Computed values

With r2SCAN+rVV10, we obtain for the reaction O-SiH2(NHtBu)* + iPrOH → O-SiH2(OiPr)* + tBuNH2 (co-reactant's ligand exchange; following O-H* + SiH2(NHtBu)2 → O-SiH2(NHtBu)* + tBuNH2; the grafted Si is bonded to one O of the surface) on α-cristobalite SiO2(101) with 4.9 single silanols per nm² (1.63 nm² cell) (remark: charges from the smooth valence density) a net charge on the reacting Si atom from Bader analysis of the transition state of 2.93 e and a net charge on the reacting N atom from Bader analysis of the transition state of -1.46 e.
Calculations on the etch step (*N)2(*NH)SiH + HF(g) + NH3(g) → (*N)2SiHF···*NH2 + NH3(g) (HF adding across the Si-N back bond (to *NH), with NH3 as the proton's relay) on β-Si3N4(0001) with 6.0 × 10¹⁴ Si-H and 6.0 × 10¹⁴ NH cm⁻² (in-plane cell area of 1.50 nm²) with r2SCAN+rVV10 (remark: charges from the smooth valence density) yield an AIM atomic charge of the reacting Si at the TS geometry of 3.04 e and an AIM atomic charge of the reacting F at the TS geometry of -0.88 e.